orthorhombic BaSrCdP2 (#36) by GGA-PBEsol (remark: doubtful) => orientationally averaged electronic relative permittivity εr,∞ 9.900, direction-averaged n(0) 3.147
orthorhombic InGaAl3As5 (#44) by LDA => E_f -0.37 eV atom⁻¹